First-principles data

adsorbate-free Co(0001), surface Co atom (bonded to H and 9 Co; level with the adsorbate-free surface's top heavy atom; one of 4 alike) beside reacted H2S (split into S (on Co) and 2 × H (on Co)), adsorbed at a surface density of 1.19 × 10¹⁴ per cm²; r2SCAN ΔSCF on r2SCAN+rVV10 geometries (remark: other products may be lower; about the mean of a spin-split line); core-level Co 2p3/2 binding-energy shift (relative to the substrate's own line) -0.02 eV; initial-state part of the Co 2p3/2 shift (relative to the substrate's own line) -0.03 eV; final-state (screening) part of the Co 2p3/2 shift (relative to the substrate's own line) 0.01 eV